Task: estimate the RPBE result for the (131) surface plane of MgAu2 (Cmcm) (remark: on (131), next to Au and Mg).
Answer: RPBE energy of H2 fragments coadsorbed on neighboring sites 0.47 eV